At the r²SCAN level, tetragonal Sc$_2$Ni$_3$IrSn$_4$ in No. 115 shows a mass per unit volume of 8.29 g/cm³.
According to r2SCAN+U+rVV10, PaTiI6 in P-31m has a net magnetic moment μ of 0.0 μB per atom.
According to r2SCAN+rVV10, rhombohedral C$_{18}$H$_{48}$GeSi$_4$ in No. 146 has a mean atomic volume of 9 Å³/atom.
According to r²SCAN, orthorhombic Y$_7$SiS$_5$ in No. 63 has a shortest Y–S distance of 2.69 Å and a shortest Y–Si distance of 2.86 Å.